{"compound": "NiPt4Al", "space_group": "Cmmm", "method": "r2SCAN", "absorption of a small sphere in water (400 to 700 nm) [μm²/μm³]": 14, "absorption of a small sphere in water (700 to 1350 nm) [μm²/μm³]": 3.3}
{"compound": "Ca₂CuGe₆", "space_group": "Amm2", "method": "r2SCAN", "absorption of a small sphere in water (400 to 700 nm) [μm²/μm³]": 16, "absorption of a small sphere in water (700 to 1350 nm) [μm²/μm³]": 3.1}
{"compound": "AgPd₂Sc₃", "space_group": "P4/mmm", "method": "r2SCAN", "absorption of a small sphere in water (400 to 700 nm) [μm²/μm³]": 31, "absorption of a small sphere in water (700 to 1350 nm) [μm²/μm³]": 7.1}
{"compound": "In3Sn4", "space_group": "I4/mmm", "method": "r2SCAN", "absorption of a small sphere in water (400 to 700 nm) [μm²/μm³]": 4.0, "absorption of a small sphere in water (700 to 1350 nm) [μm²/μm³]": 1.1}